the gas-phase dissociative ionization e⁻ + PMe2(NCO) → PMe(NCO)⁺ + CH3 + 2 e⁻; r²SCAN-D4//ωB97X-D3(BJ) (remark: not checked against measurements); reaction threshold energy from thermochemistry at 0 K 10.71 eV